Calculated properties

When MnSe2 (P-3m1) is measured, the saturation moment per atom is 1.3 μB (monolayer, film, approximate, MBE-grown on GaSe-seeded GaAs). Within GGA-PBEsol, MnSe2 (Pa-3) (+2% biaxial strain in the (001) plane) (remark: not the ground state) is found to have a net moment of 0.35 μB/atom.
Within GGA-PBE, MgZn2O3 (P3m1) is found to have a volume of 12.3 Å³/atom.
Within PET-OMat-S (machine-learned potential), AgAu2Bi (P-6m2) is found to have a volume of 23.7 Å³/atom.
Experiment gives unstrained O2Si (quartz (low, below 573 C), P3121) a = 4.913, c = 5.404 Å. Experiment gives unstrained O2Si (α-quartz (low quartz), P3121) a density of 2.65 g/cm³. quartz (O2Si) (P3221) (+0.8% isotropic strain within the (0001) plane) was studied in GGA-PBE, where its lattice constant a equals 5.069 Å, its lattice constant c equals 5.508 Å, its density equals 2.442 g/cm³, its mean distance to the nearest neighbour equals 1.626 Å, its shortest distance from Si to its first shell of neighbours equals 1.626 Å and its longest distance from Si to its first shell of neighbours equals 1.628 Å.
Within PET-OMat-S (machine-learned potential), GeNi2Pt2Si3 (Pm) (+1% isotropic strain within the (010) plane) is found to have an energy relative to the unstrained cell of 1.283 meV/atom and a mean in-plane stress, positive in tension of 1.460 GPa.
CoFe (Cm) (uniaxial strain ε = +2.4% along [100]) was studied in MEAM (force field), where its energy relative to the unstrained cell equals 2.211 meV/atom and its uniaxial stress, positive in tension equals 2.401 GPa.
BiRbSe2 (R-3m) was studied in optB88-vdW, where its calculated band gap equals 1.04 eV.
AlGa3N4 (P-43m) (uniaxial strain ε = +1% along [111]) was studied in GFN1-xTB (tight binding), where its energy relative to the unstrained cell equals 0.657 meV/atom and its uniaxial stress, positive in tension equals 1.659 GPa.